First-principles data

| crystal | theory | remark | result |
|---|---|---|---|
| LiPb (11-20)/β-W (110) | r²SCAN+rVV10 | - | separation work 2.51 J m⁻²; minimum interfacial distance 2.87 Å; contact potential across the interface -0.88 eV |
| P4/mmm Sr2Nb5O9(001) on Pnnm In4Se3(010) | r²SCAN+rVV10 | this method failed a lab check: work of separation | separation work 0.61 J m⁻² |
| Pm-3m BaMoO3(100) on P21/c Co2Al9(001) | r²SCAN+rVV10 | - | separation work 2.53 J m⁻²; minimum interfacial distance 1.86 Å; contact potential across the interface -1.38 eV |
| Fm-3m Pd(111) on Aea2 Si2CN4(100) | r²SCAN+rVV10 | this method failed a lab check: work of separation | separation work 1.67 J m⁻² |
| Pd (111)/SnO2-terminated BaSnO3 (001) interface | r²SCAN+rVV10 | this method failed a lab check: a work of adhesion's change between two substrates | ideal work of separation (W_sep) 1.85 J m⁻²; work of adhesion (capped at twice the metal surface energy) 1.85 J m⁻²; wetting angle 91 degrees |
| I-42m Ag2ZnSnS4(001) on P63mc GaN(11-20) | r²SCAN+rVV10 | - | separation work 1.17 J m⁻²; minimum interfacial distance 2.17 Å; interfacial dipole -0.78 eV |
| FeNi3 (100)/GeAsSe (001) | r²SCAN+rVV10 | this method failed a lab check: work of separation | separation work 2.18 J m⁻² |
| Ta (110)/MgF2 (110) interface | r²SCAN+rVV10 | this method failed a lab check: a work of adhesion's change between two substrates | ideal work of separation (W_sep) 0.82 J m⁻²; work of adhesion (capped at twice the metal surface energy) 0.82 J m⁻²; wetting angle 135 degrees |
| TaSi2 (0001)/MgPSe3 (0001) | r²SCAN+rVV10 | this method failed a lab check: work of separation | separation work 0.84 J m⁻² |
| Hf2S (0001)/Sr3SiO (010) | r²SCAN+rVV10 | this method failed a lab check: work of separation | separation work 1.70 J m⁻² |
| InP (110)/CdP2 (100) | r²SCAN+rVV10 | - | separation work 0.56 J m⁻²; minimum interfacial distance 2.28 Å; interfacial dipole 0.43 eV |
| Zr3N4 (100)/Cu2HgSiSe4 (110) | r²SCAN+rVV10 | - | separation work 0.98 J m⁻²; minimum interfacial distance 1.87 Å; interfacial dipole -0.54 eV |
| SrO2 (001)/Cd2GeAs4 (001) | r²SCAN+rVV10 | - | separation work 0.70 J m⁻²; minimum interfacial distance 1.72 Å; interfacial dipole -0.56 eV |
| V6Si5 (011)/Na (110) | r²SCAN+rVV10 | - | separation work 1.23 J m⁻²; minimum interfacial distance 2.83 Å; contact potential across the interface 1.50 eV |
| TaAs2 (20-1)/Nb2B3 (010) | r²SCAN+rVV10 | - | separation work 3.46 J m⁻²; minimum interfacial distance 2.52 Å; contact potential across the interface 0.98 eV |
| I-42d AgGaSe2(110) on Pnma SrSnO3(001) | r²SCAN+rVV10 | - | separation work 1.17 J m⁻²; minimum interfacial distance 1.89 Å; interfacial dipole 0.80 eV |
| tetragonal ZrO2 (001)/ScF3 (100) | r²SCAN+rVV10 | - | separation work 1.47 J m⁻²; minimum interfacial distance 2.08 Å; interfacial dipole -1.35 eV |
| Na2O (110)/Cu2ZnSnSe4 (100) | r²SCAN+rVV10 | - | separation work 0.72 J m⁻²; minimum interfacial distance 1.86 Å; interfacial dipole -1.63 eV |
| R-3m PtCoO2(0001) on P4/nmm LaCuOS(001) | r²SCAN+rVV10 | this method failed a lab check: work of separation | separation work 2.64 J m⁻² |
| Pt(001) on LaOBr(001) (matlockite structure) | r²SCAN+rVV10 | this method failed a lab check: a work of adhesion's change between two substrates | ideal work of separation (W_sep) 0.60 J m⁻²; work of adhesion (capped at twice the metal surface energy) 0.60 J m⁻²; wetting angle 140 degrees |
| P212121 BeO2H2(001) on F-43m InAs(110) | r²SCAN+rVV10 | - | separation work 0.45 J m⁻²; minimum interfacial distance 2.30 Å; interfacial dipole -0.92 eV |
| ZrN (100)/NbO (100) | r²SCAN+rVV10 | - | separation work 2.35 J m⁻²; minimum interfacial distance 2.18 Å; contact potential across the interface -0.88 eV |
| Cu (111)/Ti-terminated Ti5Si3 (0001) interface | r²SCAN+rVV10 | - | ideal work of separation (W_sep) 2.94 J m⁻²; work of adhesion (capped at twice the metal surface energy) 2.94 J m⁻²; wetting angle 54 degrees; interlayer distance at the interface 1.58 Å |
| R-3c AlF3(01-12) on P42/mnm CoF2(100) | r²SCAN+rVV10 | - | separation work 1.33 J m⁻²; minimum interfacial distance 1.82 Å; interfacial dipole 2.01 eV |